Simulation summary

Formula, Space group, System, Method, Remark, Result
Ti3HfCN3, "Pm-3m, No. 221", "zirconium replacing hafnium (Zr_Hf), 1 in 4", PET-MAD-S 1.6 (machine-learned potential), -, ΔE_sub 0.2 eV
zirconium nitride (Zr3N), "R-3c, No. 167", "(11-20) slab, 14.0 Å film", PBEsol, -, DOS near EF (about ±0.2 eV) 0.861 states/eV per atom
scandium nickel germanide (ScNiGe), "Pnma, No. 62", "(0 1 0) slab, 4.0 Å film", PBEsol, -, specific surface energy 1.8 J/m2
cesium cadmium bismuth bromide (CsCdBiBr6), "P312, No. 149", "(11-20) slab, 10.9 Å film", HSE06, -, ⟨dNN⟩ 2.787 angstrom; film thickness t from the outermost nuclear positions 11.07 angstrom; minimum interatomic distance 2.529 angstrom
barium iron niobium oxide (Ba2FeNbO6), "Fm-3m, No. 225", "tantalum replacing niobium (Ta_Nb), 1 in 4", vdW-DF-C09, not the ground state; doubtful: it includes the strain energy of another functional's geometry, ΔE_sub -0.7 eV
WAg intermetallic, "Cmme, No. 67", "(1 0 0) slab, 4.7 Å film", EAM (force field), -, specific surface energy 1.9 J/m2
C15 TiCr2, -, "indium replacing chromium (In_Cr), 1 in 16", PBEsol+DMFT, -, highest long-lived on-site d-electron moment in the paramagnetic (PM) phase 0.213 μB; largest instantaneous d-electron local moment 2.014 μB
ordered Ta2W0.5Mo0.5 (1 1 0), "P4/mmm, No. 123", 6.8 Å film, EAM (force field), -, specific surface energy 2.1 J/m2
Zr2Fe3Si, P63/mmc, "(10-10) surface, 8.5 Å film", HSE06, -, DOS near EF (about ±0.2 eV) 0.447 states/eV per atom; spin polarisation of the electronic states near the Fermi level -16.60 %; highest spin moment of any atom 3.271 μB
Mg3In2Ga intermetallic, "Cmmm, No. 65", -, HSE06, -, theoretical E_gap 0.0 eV
Hf2Ni2Zn3 intermetallic, "C2/m, No. 12", -, PBEsol, -, B0 146 GPa
La2NBi (1 0 0), "P4/nmm, No. 129", 4.8 Å film, PBEsol, -, specific surface energy 0.8 J/m2